Computed values

trigonal SnHf$_{4}$S$_{3}$Se$_{7}$ in P3m1
functional: PBE0
calculated band gap: 1.68 eV

orthorhombic Al$_{6}$CuNiRh$_{2}$ in Amm2
functional: PET-OMat-S (machine-learned potential)
remark: without LO-TO splitting
top optical phonon: 381 cm-1